First-principles data

Task: estimate the r2SCAN+rVV10 result for F-adsorbed W(100) (θ = 2.5 F/nm², initially adsorbate-free surface) (0.80 nm² surface cell) (remark: r2SCAN+rVV10's magnetism here may be an artefact).
Answer: broken back-bond count per simulation cell 0